First-principles data

compound, system, method, remark, incorporation energy relative to the isolated gas species (negative if bound) [eV]
MgSiO3 (amorphous), "one Kr atom, most stable location in one simulation box, center-to-nearest-atom distance in undisturbed glass: 2.3 Å, shortest contact: Kr···O 2.71 Å", PBE0-D3(BJ) on r2SCAN+rVV10 geometries, not checked against measurements; a learned potential made the glass, 1.08